Computed values

1. tetragonal KLi2F3 in I4/mmm, No. 139: SevenNet-l3i5 (machine-learned potential) (remark: doubtful: the cell is unstable against strain in DFT) elastic constant C11 46.21 GPa, elastic constant C12 86.01 GPa, elastic constant C13 12.16 GPa, elastic constant C33 71.51 GPa, elastic constant C44 15.16 GPa
2. tetragonal TaNiGe2 in P4/mmm, No. 123: hybrid DFT (HSE06) (remark: doubtful: the cell is unstable against strain in DFT) elastic constant C11 79.40 GPa, elastic constant C12 270.3 GPa, elastic constant C13 158.3 GPa, elastic constant C33 206.8 GPa, elastic constant C44 15.34 GPa